[VASP (PBE)] Ag on Pd(100) at +2% strain, at 330 K and 0.1 ML/s: energy barrier for descending a step = 0.491 eV, log10(island count per cm2) = 12.31, share of the seed surface remaining bare after 1 ML of growth = 9.89 %, fraction of atoms exchanged into the seed layer = 0.0 %